Computed values

formula  space group  system  method  valence band maximum below the vacuum level [eV]
Ba2ZnF6  I4/mmm  (116) surface, ending in F over half a plane of F and Ba, from the bulk band edges  hybrid DFT (HSE06)  8.40
K₆Na₃AlSb₄  #194  (0001) facet, outermost layer a half layer of Sb, subsurface 3 K, from the bulk band edges  r2SCAN+rVV10  2.84